Simulation summary

An O atom (bonded to 1 In, 1 Ga and 2 Zn; 2.95 Å from the defect) at an O vacancy (charge 0; the missing O was bonded to 1 Ga and 2 Zn; nearest metals Zn at 1.8 Å, Zn at 2.4 Å, Ga at 3.5 Å, Zn at 3.6 Å and Zn at 3.6 Å) in amorphous InGaZnO4 was studied in r²SCAN (remark: not checked against measurements; a learned potential made the glass; it may ionize in a larger cell; includes a lasting rearrangement of the glass; with the core hole its sign may differ), where its initial-state O 1s core-level shift (CLS) from the mean O binding energy in the defect-free film equals 0.39 eV and its initial-state O 1s core-level shift (CLS) from the same atom's binding energy in the pristine structure equals -0.14 eV.